DFT-r2SCAN run on Be2HgS2Te (P3m1) finished: density = 5.513 g/cm³, mean distance to the nearest neighbour = 2.269 Å, lattice constant a = 3.577 Å, lattice constant c = 22.31 Å, mean distance from the Be site to its 4 nearest neighbours = 2.211 Å
DFT-HSE06 run on Zn4S2SeTe (Pm), -2.4% (001) biaxial strain finished: lattice constant a = 6.423 Å, lattice constant b = 3.915 Å, lattice constant c = 7.082 Å, density = 4.962 g/cm³, mean distance to the nearest neighbour = 2.378 Å, shortest distance from Se to its first shell of neighbours = 2.409 Å
SG4 run on C4Br2F6Te (C2/c) finished: calculated band gap = 2.54 eV
DFT-r2SCAN run on Al2ZnO4 spinel, +2.4% (111) biaxial strain finished: mean electron mass = 0.36 electron masses